{"compound": "gaseous SnBr", "system": "name: tin monobromide", "method": "G0W0@ωB97X-D3(BJ)//ωB97X-D3(BJ)", "remark": "not checked against measurements", "binding energy of occupied level 7 (counted from the highest, with levels of like energy grouped) [eV]": 23.5}
{"compound": "oxygen vacancy in amorphous In–Ga–Sn–O (In:Ga:Sn = 1:1:1)", "method": "HSE06 (relaxed in HSE06)", "remark": "a learned potential made the glass; not checked against measurements; the RPA puts such levels lower in energy; some of its traps are shallow in r2SCAN, and may ionise in a larger cell", "standard deviation over sites of the transition level (+2/0) [eV]": 0.45, "standard deviation over sites of the transition level (+2/0, after any downhill hop at each charge) [eV]": 0.44, "standard deviation over sites of the transition level (+2/0, with both charges kept at one site) [eV]": 0.35}
{"compound": "gas-phase protonolysis TS for SiF4 + (CH3)2NNH2 → SiF3NHN(CH3)2 + HF", "system": "singlet path", "method": "ωB97X-D3(BJ)", "H-F distance (forming bond) [Å]": 1.15, "H-F Mayer bond order (forming bond)": 0.50}
{"compound": "β-ZrF4(100) with one added ZrF4 unit", "system": "ligand transfer F* + BCl3 → Cl* + BFCl2, which hands Cl to the added Zr atom (originally bonded to 6 F), 1.54 nm² cell", "method": "rev-vdW-DF2//r2SCAN+rVV10", "remark": "r2SCAN+rVV10 missed its lab check on barriers; a more strongly bound state lies off this path", "overall barrier (largest rise from any state to a later one, desorption included) [eV]": 0.19}
{"compound": "Ru(cyclo[CCHCHCHCHCH]) adsorbed on Ru/Si-terminated CsCl-type RuSi(110) precovered with 14.4 Si per nm²", "system": "0.97 nm² cell", "method": "rev-vdW-DF2", "remark": "the surface itself rearranges", "net Bader charge on the adsorbate [e]": -1.27, "work function change on adsorption [eV]": -0.40, "highest harmonic wavenumber of the adsorbate [cm-1]": 3096}
{"compound": "rutile TiO2 supercell (16 formula units) with 2 Al and 1 Mo substituting for Ti atoms", "system": "lowest arrangement found, stress-free, space group Fmm2, the ideal rutile cell's axes a ≤ b, single domain at 0 K and fixed strain", "method": "DFT (LDA)", "remark": "the same calculation in r2SCAN+rVV10 missed its lab check; functionals disagree on whether it's polar; undoped rutile TiO2 comes out much too soft", "permittivity between fields of ±1 MV/cm (along c)": 168, "polarization induced by 1 MV/cm (along c, in the stiffer sense) [μC/cm²]": 13.98, "energy density stored at 1 MV/cm (along c, in the stiffer sense) [J/cm³]": 6.56, "polarization induced by 1 MV/cm (along c, in the softer sense) [μC/cm²]": 15.66, "energy density stored at 1 MV/cm (along c, in the softer sense) [J/cm³]": 7.57}
{"compound": "amorphous gallium zinc oxide with an atomic Ga:Zn ratio of 1:5", "system": "Zn atom (bonded to 4 O at 1.89 to 2.08 Å), defect-free, quenched sample 6", "method": "r2SCAN with semicore states", "remark": "such values missed their lab check; a learned potential made the glass", "quadrupole coupling C_Q of ⁶⁷Zn [MHz]": -27.5}
{"compound": "hydroxylated monoclinic HfO2(-111) (2.3 terminal and 2.3 bridging OH per nm²) with OH replaced by Cl at 3.1 per nm²", "system": "recoil ejection of HfCl2 from the surface, kick along the outward normal to the group HfCl2 as a whole with ligands that it shared with its neighbours, which has 5 Hf-O and 3 Cl-Hf bonds to the surface and whose Hf lies 1.83 Å below the highest atom, 1.31 nm² cell at 0 K, one trajectory after a recoil of 18.42 eV, the departing fragment being the kicked atoms with any ligands that hung on them, less any that have broken away", "method": "r2SCAN molecular dynamics", "force pulling the departing fragment back (at 152.8 fs) [eV/Å]": 2.65, "force pulling the departing fragment back (at 203.8 fs) [eV/Å]": 1.45, "force pulling the departing fragment back (at 268.3 fs) [eV/Å]": 0.18}
{"compound": "low-density a-InGaZnO4 (ρ = 4.75 g/cm³)", "system": "O atom (neighbours Ga at 1.77 Å (which has 4 O), Ga at 1.79 Å (4 O); 2.46 Å from the defect) at an O vacancy (charge 0; the missing O was bonded to 1 In, 2 Ga and 1 Zn; nearest metals Ga at 1.6 Å, In at 2.1 Å, Ga at 2.2 Å, Zn at 2.5 Å and Ga at 2.9 Å), 1 eV broadening, energy scale calibrated to ZnO's measured peak", "method": "r2SCAN with a full core hole", "remark": "such values missed their lab check; a learned potential made the glass", "onset of the O K-edge absorption (where the cross-section reaches 0.25 Mb) [eV]": 531.18, "centroid of the O K-edge absorption (over 528 to 548 eV) [eV]": 538.49, "peak energy of the O K-edge absorption (1st of 5 peaks) [eV]": 534.7, "peak energy of the O K-edge absorption (2nd of 5 peaks) [eV]": 537.3, "peak energy of the O K-edge absorption (3rd of 5 peaks) [eV]": 539.2, "peak energy of the O K-edge absorption (4th of 5 peaks) [eV]": 543.4}
{"compound": "polar orthorhombic (Pca21) Hf0.5Zr0.5O2 with Mg on 6.25% of the cation sites and compensating vacancies on 3.12% of the O sites", "system": "clamped to the polar phase's (001) plane at -2% biaxial strain, in its own lowest orientation, one quasi-random Hf15Zr15Mg2O62 cell", "method": "r2SCAN+rVV10", "mean Bader charge of Mg [e]": 1.76, "mean Bader charge of Hf [e]": 2.72, "mean Bader charge of Zr [e]": 2.68, "mean Bader charge of O [e]": -1.36}
{"compound": "TiN", "space_group": "Fm-3m", "system": "ordered alloy with Si on 1 of 8 Ti sites, neutral Ti7SiN8 cell of symmetry Fm-3m, in tension along [100], other stresses relaxed", "method": "DFT-r2SCAN", "volume change (at 1% tensile strain) [%]": 0.6, "volume change (at 2.5% tensile strain) [%]": 1.6, "volume change (at 5% tensile strain) [%]": 3.3, "volume change (at 7.5% tensile strain) [%]": 5.0, "volume change (at 10% tensile strain) [%]": 6.8, "volume change (at 12.5% tensile strain) [%]": 8.5}
{"compound": "RuO2", "space_group": "P42/mnm", "system": "Cl trapped at a vacancy of Ru, Cl next to 1 O", "method": "DFT-r2SCAN", "remark": "run without spin, though r2SCAN would give the crystal moments", "shortest Cl-O distance [Å]": 1.70, "distance of Cl from the nearest ideal Ru site (a vacated one) [Å]": 0.27}